monoclinic HfVSi2O7 (#5) / HISS (remark: without LO-TO splitting) / ω_max(Γ) 1210 cm⁻¹